First-principles data

When unstrained CaSiO3 (phase not stated) is measured, the refractive index is 1.62. According to HSE06+BSE, cubic CaSiO3 perovskite [Pm-3m] (-1.5% uniaxial strain along [001]) has a refractive index at 589 nm with excitons of 1.945.
At the HSE06+BSE level, PbGeTeO6 [P-6c2] (fixed BaGeTeO6 cell) shows a refractive index at 589 nm with excitons of 2.157.
At the G0W0+BSE level, SrPbSn2O6 [P4/nbm] shows a refractive index at 589 nm with excitons of 2.175.
According to HSE06+BSE, ScIn2YN4 [Pmm2] (on the lattice of ScGa2YN4) has a refractive index at 589 nm with excitons of 2.680.
Experiment gives PbF2 (phase not stated) a refractive index of 1.78. According to HSE06+BSE, PbF2 (lead(II) fluoride) [P4/nmm] has a refractive index at 589 nm with excitons of 2.138.
According to HSE06+BSE, Pb2AlNbO6 [Fm-3m] (on the lattice of Ba2AlNbO6) has a refractive index at 589 nm with excitons of 2.759.
At the HSE06+BSE level, Li3BrI2 [Imm2] shows a refractive index at 589 nm with excitons of 2.000.
At the HSE06+BSE level, Ga4B3P7 [R3] shows a refractive index at 589 nm with excitons of 3.546.